[RPBE//rev-vdW-DF2] an adlayer of atomic I on Si-terminated NbSi2(10-12), 1.53 nm² cell (remark: not checked against measurements; the surface itself rearranges; at best metastable in rev-vdW-DF2): average formation energy per adsorbate with respect to I2 gas, 8.5 adsorbates/nm² = -0.49 eV
[optB88-vdW//rev-vdW-DF2] SiH3* on Si/Ti-terminated Ti5Si3(0001), 1.44 nm² cell (remark: not checked against measurements; the program warned about an electronic state): adlayer formation energy per adsorbate at 0.7/nm², with gaseous SiH4 and H2 as reference states = -1.99 eV
[optB88-vdW//rev-vdW-DF2] OH* on Al/Sc-terminated Al3Sc(111), 1.16 nm² cell (remark: not checked against measurements; the surface itself rearranges; at best metastable in rev-vdW-DF2): adlayer formation energy per adsorbate at 15.5/nm², with gaseous H2O and H2 as reference states = -1.37 eV
[RPBE//rev-vdW-DF2] an adlayer of CH on Al/Ir-terminated IrAl(110), 1.02 nm² cell (remark: not checked against measurements; the surface itself rearranges): adlayer formation energy per adsorbate at 7.8/nm², with gaseous CH4 and H2 as reference states = 2.17 eV, adlayer formation energy per adsorbate at 9.8/nm², with gaseous CH4 and H2 as reference states = 2.33 eV, adlayer formation energy per adsorbate at 10.8/nm², with gaseous CH4 and H2 as reference states = 2.42 eV
[rev-vdW-DF2] an adlayer of SiH on W(110), 1.14 nm² cell: adlayer formation energy per adsorbate at 0.9/nm², with gaseous SiH4 and H2 as reference states = -1.68 eV, adlayer formation energy per adsorbate at 2.6/nm², with gaseous SiH4 and H2 as reference states = -1.71 eV, adlayer formation energy per adsorbate at 5.3/nm², with gaseous SiH4 and H2 as reference states = -1.75 eV, adlayer formation energy per adsorbate at 7.9/nm², with gaseous SiH4 and H2 as reference states = -1.71 eV, adlayer formation energy per adsorbate at 10.5/nm², with gaseous SiH4 and H2 as reference states = -1.54 eV, adlayer formation energy per adsorbate at 12.3/nm², with gaseous SiH4 and H2 as reference states = -1.31 eV
[rev-vdW-DF2] atomic P adlayer on Si-terminated tetragonal MoSi2(112), 1.24 nm² cell (remark: not checked against measurements): adlayer formation energy per adsorbate at 0.8/nm², with gaseous PH3 and H2 as reference states = -1.13 eV, adlayer formation energy per adsorbate at 2.4/nm², with gaseous PH3 and H2 as reference states = -1.16 eV, adlayer formation energy per adsorbate at 4.8/nm², with gaseous PH3 and H2 as reference states = -0.91 eV
[RPBE//rev-vdW-DF2] layer of H adatoms on the (100) surface of HfN with mixed Hf-N termination, 1.03 nm² cell (remark: not checked against measurements; lies above a mixture of thinner and denser layers in rev-vdW-DF2; the program warned about an electronic state): average formation energy per adsorbate with respect to H2 gas, 7.8 adsorbates/nm² = -0.12 eV
[optB88-vdW//rev-vdW-DF2] adsorbate layer of CH3O on RuAl(100) with Al termination, 1.07 nm² cell (remark: not checked against measurements; the surface itself rearranges): average formation energy per adsorbate at a coverage of 9.3 nm⁻², relative to gas-phase CH4, H2O and H2 = -0.33 eV
[optB88-vdW//rev-vdW-DF2] layer of H atoms adsorbed on Sc/Si-terminated ScSi(010) (lattice constants c < a < b), 1.16 nm² cell (remark: not checked against measurements): average formation energy per adsorbate with respect to H2 gas, 13.8 adsorbates/nm² = -0.12 eV, average formation energy per adsorbate with respect to H2 gas, 16.3 adsorbates/nm² = -0.04 eV, average formation energy per adsorbate with respect to H2 gas, 20.6 adsorbates/nm² = 0.06 eV
[optB88-vdW//rev-vdW-DF2] adsorbed HCOO on the (110) surface of molybdenum, 1.12 nm² cell: average formation energy per adsorbate at a coverage of 11.6 nm⁻², relative to gas-phase H2O, CH4 and H2 = 0.95 eV
[optB88-vdW//rev-vdW-DF2] Al(CH3)* on Al/Rh-terminated RhAl(110), 1.01 nm² cell (remark: not checked against measurements; at best metastable in rev-vdW-DF2): average formation energy per adsorbate with respect to solid Al, CH4 gas and H2 gas, 9.9 adsorbates/nm² = -0.25 eV
[r²SCAN+rVV10//rev-vdW-DF2] atomic Al adlayer on Rh(211), 1.07 nm² cell (remark: not checked against measurements; the slab's lower magnetic state isn't used): E_f per adsorbate at 0.9 nm⁻² (average, referenced to bulk Al) = -2.21 eV, E_f per adsorbate at 3.7 nm⁻² (average, referenced to bulk Al) = -2.21 eV, E_f per adsorbate at 5.6 nm⁻² (average, referenced to bulk Al) = -2.17 eV, E_f per adsorbate at 7.5 nm⁻² (average, referenced to bulk Al) = -1.99 eV, E_f per adsorbate at 11.2 nm⁻² (average, referenced to bulk Al) = -1.77 eV, E_f per adsorbate at 15.0 nm⁻² (average, referenced to bulk Al) = -1.37 eV
[optB88-vdW//rev-vdW-DF2] Cp/NiAl(110) (Al/Ni-terminated), 0.94 nm² cell (remark: not checked against measurements; a forced packing, past saturation): adlayer formation energy per adsorbate at 6.4/nm², with gaseous CH4 and H2 as reference states = 6.84 eV
[RPBE//rev-vdW-DF2] adsorbed CH3C on the (10-11) surface of ruthenium, 0.93 nm² cell: adlayer formation energy per adsorbate at 8.6/nm², with gaseous CH4 and H2 as reference states = 1.76 eV, adlayer formation energy per adsorbate at 9.7/nm², with gaseous CH4 and H2 as reference states = 2.01 eV, adlayer formation energy per adsorbate at 10.8/nm², with gaseous CH4 and H2 as reference states = 2.23 eV
[RPBE//rev-vdW-DF2] adlayer of atomic Si on Si/Ti-terminated C54-TiSi2(131) (axes a < b < c), 1.11 nm² cell (remark: not checked against measurements): adlayer formation energy per adsorbate at 17.2/nm², with gaseous SiH4 and H2 as reference states = 0.07 eV
[RPBE//rev-vdW-DF2] atomic titanium adsorbed as a layer on N/Ti-terminated TiN(100), 1.07 nm² cell (remark: not checked against measurements; lies above a mixture of thinner and denser layers in rev-vdW-DF2; the program warned about an electronic state): E_f per adsorbate at 7.5 nm⁻² (average, referenced to bulk Ti) = 0.65 eV, E_f per adsorbate at 13.0 nm⁻² (average, referenced to bulk Ti) = 0.29 eV
[RPBE//rev-vdW-DF2] atomic W adlayer on Si-terminated tetragonal WSi2(112), 1.24 nm² cell (remark: not checked against measurements; the surface itself rearranges; lies above a mixture of thinner and denser layers in rev-vdW-DF2; may be far too high, as forms that rebuild the surface were set aside): E_f per adsorbate at 9.6 nm⁻² (average, referenced to bulk W) = 0.93 eV
[rev-vdW-DF2] adlayer of ZrCp on Si-terminated ZrSi2(021) (axes c < a < b), 1.53 nm² cell (remark: not checked against measurements): average formation energy per adsorbate with respect to solid Zr, CH4 gas and H2 gas, 0.7 adsorbates/nm² = 2.78 eV, average formation energy per adsorbate with respect to solid Zr, CH4 gas and H2 gas, 1.3 adsorbates/nm² = 2.79 eV, average formation energy per adsorbate with respect to solid Zr, CH4 gas and H2 gas, 2.0 adsorbates/nm² = 2.87 eV, average formation energy per adsorbate with respect to solid Zr, CH4 gas and H2 gas, 2.6 adsorbates/nm² = 3.07 eV, average formation energy per adsorbate with respect to solid Zr, CH4 gas and H2 gas, 3.3 adsorbates/nm² = 3.36 eV, average formation energy per adsorbate with respect to solid Zr, CH4 gas and H2 gas, 3.9 adsorbates/nm² = 3.58 eV
[optB88-vdW//rev-vdW-DF2] adsorbed C2H5 on the (111) surface of copper, 0.9 nm² cell: adlayer formation energy per adsorbate at 1.1/nm², with gaseous CH4 and H2 as reference states = 1.61 eV, adlayer formation energy per adsorbate at 2.2/nm², with gaseous CH4 and H2 as reference states = 1.59 eV, adlayer formation energy per adsorbate at 3.3/nm², with gaseous CH4 and H2 as reference states = 1.58 eV, adlayer formation energy per adsorbate at 4.4/nm², with gaseous CH4 and H2 as reference states = 1.55 eV, adlayer formation energy per adsorbate at 5.5/nm², with gaseous CH4 and H2 as reference states = 1.60 eV, adlayer formation energy per adsorbate at 6.7/nm², with gaseous CH4 and H2 as reference states = 1.68 eV
[RPBE//rev-vdW-DF2] adsorbate layer of NH on Al3Ti(110) with Al termination, 1.4 nm² cell (remark: not checked against measurements; lies above a mixture of thinner and denser layers in rev-vdW-DF2): adlayer formation energy per adsorbate at 6.4/nm², with gaseous NH3 and H2 as reference states = -0.39 eV, adlayer formation energy per adsorbate at 8.6/nm², with gaseous NH3 and H2 as reference states = -0.32 eV, adlayer formation energy per adsorbate at 10.7/nm², with gaseous NH3 and H2 as reference states = -0.29 eV
[rev-vdW-DF2] adlayer of Me-amd on Si-terminated CoSi2(111), 1.49 nm² cell, Me-amd: N,N'-dimethylacetamidinate (remark: not checked against measurements; at best metastable in rev-vdW-DF2; a forced packing, past saturation): average formation energy per adsorbate at a coverage of 4.7 nm⁻², relative to gas-phase CH4, NH3 and H2 = 4.44 eV
[optB88-vdW//rev-vdW-DF2] atomic Al adlayer on Ir(100), 1.19 nm² cell (remark: not checked against measurements): E_f per adsorbate at 11.8 nm⁻² (average, referenced to bulk Al) = -1.51 eV, E_f per adsorbate at 13.4 nm⁻² (average, referenced to bulk Al) = -1.37 eV
[r²SCAN+rVV10//rev-vdW-DF2] adlayer of CN on Al-terminated γ-TiAl(110), 1.37 nm² cell (remark: not checked against measurements; the surface itself rearranges; at best metastable in rev-vdW-DF2; may be far too high, as forms that rebuild the surface were set aside; the slab's lower magnetic state isn't used): average formation energy per adsorbate at a coverage of 14.6 nm⁻², relative to gas-phase CH4, NH3 and H2 = 1.81 eV
[rev-vdW-DF2] an adlayer of dmap on Al-terminated θ-CuAl2(001), 1.83 nm² cell, dmap: 1-dimethylamino-2-propoxide (remark: not checked against measurements; the surface itself rearranges; at best metastable in rev-vdW-DF2; may be far too high, as forms that rebuild the surface were set aside): average formation energy per adsorbate at a coverage of 5.5 nm⁻², relative to gas-phase CH4, H2O, NH3 and H2 = 4.30 eV